Calculated properties

Fr2TiS3 [Cmcm] / r²SCAN+rVV10 / CBM effective mass: 1.20 m_e
Y3GaN2 [P63/mmc] / r2SCAN / D(EF): 0.33 per eV per atom